Simulation summary

Within r2SCAN + a Boltzmann size-effect model, D022 TaAl<sub>3</sub> ((110) surface orientation, [1-11] transport direction, no grain boundaries, purely diffuse surface scattering, D0_22-ordered tetragonal phase) (remark: not checked against measurements; its bulk resistivity comes from a calculation that missed its lab check) is found to have a thin-film resistivity at 295 K (5 nm thick) of 69.5 μΩ cm, a thin-film resistivity at 295 K (10 nm thick) of 50.0 μΩ cm and a thin-film resistivity at 295 K (20 nm thick) of 38.4 μΩ cm.